Computed values

compound	system	method	remark	electron collisional ionisation rate coefficient in a Maxwellian plasma with kT_e = 2 eV [m³/s]	electron collisional ionisation rate coefficient in a Maxwellian plasma with kT_e = 3 eV [m³/s]	electron collisional ionisation rate coefficient in a Maxwellian plasma with kT_e = 5 eV [m³/s]	electron collisional ionisation rate coefficient in a Maxwellian plasma with kT_e = 10 eV [m³/s]
gaseous GaMe2Et	name: ethyldimethylgallium	binary-encounter-Bethe (BEB) theory on Hartree-Fock orbitals with an ωB97M-V threshold	not checked against measurements	3.6e-16	2.9e-15	1.9e-14	1e-13
gaseous W(NtBu)2(NMe2)	name: bis(tert-butylimido)(dimethylamido)tungsten	binary-encounter-Bethe (BEB) theory on Hartree-Fock orbitals with an ωB97M-V threshold	not checked against measurements; Hartree-Fock's electronic state may differ from DFT's	1e-15	7.3e-15	4.6e-14	2.5e-13
gaseous ScBr2(NH2)	name: amidodibromoscandium	binary-encounter-Bethe (BEB) theory on Hartree-Fock orbitals with an ωB97M-V threshold	not checked against measurements; Hartree-Fock's electronic state may differ from DFT's	4.1e-16	3.6e-15	2.3e-14	1.1e-13
gaseous TeHMe	name: hydrido(methyl)tellurium	binary-encounter-Bethe (BEB) theory on Hartree-Fock orbitals with an ωB97M-V threshold	not checked against measurements	6.6e-16	3.9e-15	1.9e-14	7.9e-14